| Crystal | Method | Remark | Result |
|---|---|---|---|
| single Zn atom adsorbed at a close-packed step of Cu(100) | DFT (PBEsol) | the same calculation in r2SCAN+rVV10 missed its lab check on barriers | hopping barrier on the upper terrace 0.413 eV; hopping barrier along the step's foot 0.303 eV; barrier for descending the step by a hop, from its upper edge 0.500 eV; Ehrlich-Schwoebel barrier by a hop (descent saddle less terrace saddle) 0.173 eV; barrier for descending the step by exchange, from its upper edge 0.622 eV; Ehrlich-Schwoebel barrier by exchange (descent saddle less terrace saddle) 0.294 eV |
| a single Zn adatom at an A step (with a square microfacet) of Ru(0001) | r²SCAN+rVV10 | this method missed its lab check on barriers; the slab's magnetism may be an artefact | hopping barrier on the upper terrace 0.096 eV; hopping barrier along the step's foot 0.487 eV; Ehrlich-Schwoebel barrier by a hop (descent saddle less terrace saddle) 0.264 eV |
| single Fe atom adsorbed at a close-packed step of Nb(110) | RPBE | the same calculation in r2SCAN+rVV10 missed its lab check on barriers; the adatom is metastable, as it's lower once it enters or rearranges the surface; the slab's magnetism may be an artefact | hopping barrier on the upper terrace 0.292 eV; hopping barrier along the step's foot 0.356 eV; barrier for descending the step by a hop, from its upper edge 1.018 eV; Ehrlich-Schwoebel barrier by a hop (descent saddle less terrace saddle) 0.707 eV; barrier for descending the step by exchange, from its upper edge 0.353 eV; Ehrlich-Schwoebel barrier by exchange (descent saddle less terrace saddle) 0.042 eV |
| one adsorbed indium atom at a step with a triangular microfacet (B type) on the (111) surface of gold | DFT (PBEsol) | the same calculation in r2SCAN+rVV10 missed its lab check on barriers | hopping barrier on the upper terrace 0.083 eV; hopping barrier along the step's foot 0.228 eV; barrier for descending the step by a hop, from its upper edge 0.193 eV; Ehrlich-Schwoebel barrier by a hop (descent saddle less terrace saddle) 0.103 eV; barrier for descending the step by exchange, from its upper edge 0.213 eV; Ehrlich-Schwoebel barrier by exchange (descent saddle less terrace saddle) 0.123 eV |